Calculated properties

Task: estimate the rev-vdW-DF2 result for C adsorbed on Ni/Si-terminated NiSi(111) (axes b < a < c, 1.3 C atoms/nm², most stable site).
Answer: maximum displacement of the host atoms 0.51 Å and deformation energy E$_{def}$ of the host lattice 0.72 eV

Q: What does rev-vdW-DF2 give for the saddle point for B migration into the Al/Ni-terminated (110) surface of NiAl (1.4 × 10¹⁴ B atoms/cm², between the preferred subsurface site in the top 2.15 Å and the preferred site 2.15–4.3 Å deep)?
A: The maximum displacement of the host atoms is 0.51 Å and the deformation energy E$_{def}$ of the host lattice is 1.39 eV.

Task: estimate the rev-vdW-DF2 result for an adsorbed F atom on the Rh(111) surface (1.8 F atoms per nm², energetically preferred site).
Answer: maximum displacement of the host atoms 0.05 Å and deformation energy E$_{def}$ of the host lattice 0.07 eV

Q: What does rev-vdW-DF2 give for F at a subsurface interstitial site of Si-terminated tetragonal MoSi$_{2}$(112) (fluorine overlayer of 4.8 atoms/nm² (4 per cell), most loosely bound atom at its most stable interstitial site within a depth of 2.15 Å, others left adsorbed) (remark: a host atom moved far off its site)?
A: The maximum displacement d$_{max}$ of any host atom in response to all F in the supercell is 1.32 Å and the substrate deformation energy per supercell caused by all its F atoms is 1.99 eV.

Task: estimate the rev-vdW-DF2 result for W(110) with subsurface interstitial H (hydrogen overlayer of 15.8 atoms/nm² (9 per cell), most loosely bound atom at its most stable interstitial site within a depth of 2.15 Å, others left adsorbed) (remark: metastable, as a structure with another adatom moved lies lower).
Answer: maximum displacement d$_{max}$ of any host atom in response to all H in the supercell 0.27 Å and substrate deformation energy per supercell caused by all its H atoms 0.63 eV

Q: What does rev-vdW-DF2 give for the transition state for diffusion of O into the Al-terminated θ-CuAl2(001) surface (O coverage 1.4 atoms/nm², between the most stable surface site and the most stable subsurface site up to 2.15 Å deep)?
A: The maximum displacement of the host atoms is 0.88 Å and the deformation energy E$_{def}$ of the host lattice is 0.79 eV.

Q: What does rev-vdW-DF2 give for the TS for inward diffusion of O at Si-terminated CoSi$_{2}$(111) (2.0 × 10¹⁴ O atoms/cm², between the preferred subsurface site in the top 2.58 Å and the preferred site 2.58–5.16 Å deep)?
A: The maximum displacement of the host atoms is 0.66 Å and the deformation energy E$_{def}$ of the host lattice is 1.64 eV.

Q: What does rev-vdW-DF2 give for an adsorbed O atom on the Ru(10-10) surface (1.4 O atoms per nm², energetically preferred site)?
A: The maximum displacement of the host atoms is 0.06 Å and the deformation energy E$_{def}$ of the host lattice is 0.08 eV.

Q: What does rev-vdW-DF2 give for Cu(100) with subsurface interstitial H (H in its lowest-energy position at depths up to 2.15 Å, 1.7 atoms nm⁻²)?
A: The maximum displacement of the host atoms is 0.11 Å and the deformation energy E$_{def}$ of the host lattice is 0.07 eV.

Q: What does rev-vdW-DF2 give for the TS for inward diffusion of O at Al-terminated Al$_{3}$Ta(110) (the most weakly bound atom of an adsorbed layer of 10.0 O atoms/nm² (7 per cell), with the others left on the surface, between its most stable site up to 2.15 Å deep and that 2.15 to 5 Å deep)?
A: The maximum displacement d$_{max}$ of any host atom in response to all O in the supercell is 1.34 Å and the substrate deformation energy per supercell caused by all its O atoms is 3.44 eV.

Q: What does rev-vdW-DF2 give for the saddle point for H migration into the Co/Si-terminated (100) surface of CoSi (the most weakly bound atom of an adsorbed layer of 10.3 H atoms/nm² (8 per cell), with the others left on the surface, between its most stable site up to 2.15 Å deep and that 2.15 to 4.3 Å deep)?
A: The maximum displacement d$_{max}$ of any host atom in response to all H in the supercell is 0.38 Å and the substrate deformation energy per supercell caused by all its H atoms is 0.86 eV.

Q: What does rev-vdW-DF2 give for Mo(110) with subsurface interstitial B (B in its lowest-energy position at depths up to 2.15 Å, 1.8 atoms nm⁻²)?
A: The maximum displacement of the host atoms is 0.86 Å and the deformation energy E$_{def}$ of the host lattice is 1.74 eV.